HSE06 run on hexagonal IrPb (space group P63/mmc, hexagonal) finished: density of states within about 0.2 eV of the Fermi level = 0.317 states/eV per atom, mean Fermi velocity = 9.186 10⁵ m/s
PBEsol run on orthorhombic NbWCoCu (space group Pmm2, orthorhombic), using the NbWIrCu cell parameters finished: density of states within about 0.2 eV of the Fermi level = 0.821 states/eV per atom, mean Fermi velocity = 3.146 10⁵ m/s
HSE06 run on tetragonal TaCo2Al5 (space group I4/mmm, tetragonal), under 1.5 GPa finished: density of states within about 0.2 eV of the Fermi level = 0.101 states/eV per atom
PBEsol run on tetragonal CaRuPtSi2 (space group I-4m2, tetragonal) finished: density of states within about 0.2 eV of the Fermi level = 0.315 states/eV per atom
r2SCAN run on monoclinic BaSrNi2Sn2 (space group Cm, monoclinic), -0.75% (001) biaxial strain finished: density of states within about 0.2 eV of the Fermi level = 0.547 states/eV per atom, energy relative to the unstrained cell = 0.764 meV/atom, mean in-plane stress, positive in tension = -0.589 GPa
optB86b-vdW run on orthorhombic Au3Zn (space group Immm, orthorhombic) finished: density of states within about 0.2 eV of the Fermi level = 0.269 states/eV per atom, mean Fermi velocity = 10.80 10⁵ m/s
LDA run on tetragonal Sr2VSe4 (space group I4/mmm, tetragonal) finished: density of states within about 0.2 eV of the Fermi level = 0.461 states/eV per atom, spin polarisation near the Fermi level = 80.47 %, largest spin moment on one atom = 1.096 μB
HSE12 run on tetragonal Ni5GaP (space group P4/mmm, tetragonal) finished: density of states within about 0.2 eV of the Fermi level = 0.085 states/eV per atom
PBEsol run on hexagonal Nb2AuC (space group P63/mmc, hexagonal) finished: density of states within about 0.2 eV of the Fermi level = 0.513 states/eV per atom
r2SCAN run on tetragonal LaAg2Sn2 (space group I4/mmm, tetragonal) finished: density of states within about 0.2 eV of the Fermi level = 0.251 states/eV per atom
SOGGA run on rocksalt yttrium monoselenide (space group Fm-3m, cubic), +0.8% strain applied along the [001] axis finished: density of states within about 0.2 eV of the Fermi level = 0.486 states/eV per atom, mean Fermi velocity = 8.532 10⁵ m/s, energy relative to the unstrained cell = 0.903 meV/atom, uniaxial stress, positive in tension = 1.645 GPa
r²SCAN+SOC run on tetragonal SrMgAg5 (space group I-4m2, tetragonal), (001) plane strained biaxially by +1%, remaining dimensions unchanged finished: density of states within about 0.2 eV of the Fermi level = 0.366 states/eV per atom
LDA run on SnVS4 (space group P-3m1) finished: density of states within about 0.2 eV of the Fermi level = 0.333 states/eV per atom, spin polarisation near the Fermi level = 64.48 %, largest spin moment on one atom = 0.889 μB, magnetocrystalline anisotropy (positive for an easy axis) = -0.004 meV/atom, magnetocrystalline anisotropy per volume (positive for an easy axis) = -0.038 MJ/m³, orbital moment of the most magnetic element = -0.010 μB
GAM run on CoNi6Sb (space group P4/mmm), -0.5% biaxial strain in the (110) plane finished: density of states within about 0.2 eV of the Fermi level = 1.279 states/eV per atom, spin polarisation near the Fermi level = -75.06 %, largest spin moment on one atom = 2.051 μB
LDA run on SbGaH6 (space group Fm-3m) finished: density of states within about 0.2 eV of the Fermi level = 0.108 states/eV per atom
r2SCAN run on hexagonal diplatinum silicide (Pt2Si) (space group P-62m, hexagonal), +1.12% [0001]/[1-100] shear strain finished: density of states within about 0.2 eV of the Fermi level = 0.199 states/eV per atom, energy relative to the unstrained cell = 0.545 meV/atom, shear stress = 1.067 GPa